We ran r²SCAN on the (001) surface of orthorhombic Y₃Ag₄Sn₄ (Immm) (Y-terminated, with 2 Ag beneath and, on the other side, YSn₂-terminated, with Y beneath) and found that its mean surface energy is 1.17 J/m² and its mean tensile surface stress averaged over directions is 1.3 N/m. We ran r2SCAN+rVV10 on the (101̄2) surface of trigonal ordered Cd₀.₅Zn₀.₅Te (P3m1) (terminated by half a layer of Zn, with Te beneath) and found that its mean surface energy is 0.50 J/m² and its mean tensile surface stress averaged over directions is 0.0 N/m. When the (100) surface of orthorhombic La₅Ni₆In₁₁ (Cmmm) (Ni-terminated, with 2 Ni beneath and, on the other side, LaIn₅-terminated, with Ni beneath) is calculated with r²SCAN, the mean surface energy is 1.09 J/m² and the mean tensile surface stress averaged over directions is 1.3 N/m. We ran r²SCAN on the (001) surface of orthorhombic Zr₄BN₂ (Cmcm) (ZrB-terminated, with Zr beneath and, on the other side, Zr-terminated, with N beneath) and found that its mean surface energy is 2.12 J/m² and its mean tensile surface stress averaged over directions is 1.0 N/m. When the (010) surface of Ti4NiC2 (Cmcm) (ending in 2 Ti over Ti and, on the other side, ending in Ti over Ni) is calculated with r²SCAN, the mean surface energy is 3.14 J/m² and the mean tensile surface stress averaged over directions is 1.1 N/m. We ran r²SCAN on the (010) surface of open-framework Si (Si24) (Cmcm) (ending in half a plane of Si over Si and, on the other side, ending in half a plane of Si over Si and Si) and found that its mean surface energy is 1.47 J/m², its empty surface states below conduction bottom is 0.41 eV and its mean tensile surface stress averaged over directions is 1.5 N/m. When Si (Fd-3m) is measured, the surface energy is 1.24 J/m². We ran r²SCAN on the (001) surface of orthorhombic CdAsP (I2₁2₁2₁) (terminated by 2 As, with P beneath and, on the other side, P-terminated, with 2 Cd beneath) and found that its mean surface energy is 0.63 J/m², its filled surface states above valence top is 0.12 eV, its empty surface states below conduction bottom is 0.52 eV and its mean tensile surface stress averaged over directions is 0.6 N/m. When the (001) surface of monoclinic Nb₃VO₈ (Cm) (terminated by 2 O, with O beneath and, on the other side, terminated by 2 O, with NbVO beneath) is calculated with r²SCAN, the mean surface energy is 0.82 J/m² and the mean tensile surface stress averaged over directions is 3.4 N/m. We ran r²SCAN on the (111) surface of Sc3GaN (Pm-3m) (ending in Sc3Ga over N and, on the other side, ending in N over Sc3Ga) and found that its mean surface energy is 1.98 J/m² and its mean tensile surface stress averaged over directions is 0.6 N/m. When the (101̄0) surface of hexagonal SrPt₃Al₂ (P6/mmm) (SrPt-terminated, with Al beneath and, on the other side, Al-terminated, with 2 Pt beneath) is calculated with r²SCAN, the mean surface energy is 1.51 J/m² and the mean tensile surface stress averaged over directions is 1.7 N/m. When the (101̄1) surface of hexagonal Zr₅Al₃C (P6₃/mcm) (terminated by half a layer of ZrAl, with ZrAl and ZrAl beneath and, on the other side, terminated by half a layer of ZrAl, with Zr beneath) is calculated with r²SCAN, the mean surface energy is 1.98 J/m² and the mean tensile surface stress averaged over directions is 1.0 N/m. When the (101̄0) surface of hexagonal Zr₂InN (P6₃/mmc) (terminated by 2 N, with Zr₂In beneath and, on the other side, Zr₂In-terminated, with Zr₂In beneath) is calculated with r²SCAN, the mean surface energy is 1.77 J/m² and the mean tensile surface stress averaged over directions is 0.2 N/m.